Within SCAN, Sn2TeSe5S (Cm) (remark: doubtful: it includes the strain energy of another functional's geometry) is found to have a ΔH_mix relative to Sn2TeS6 (P-31m) and Sn2TeSe6 (P-31m) of 1.621 meV atom⁻¹.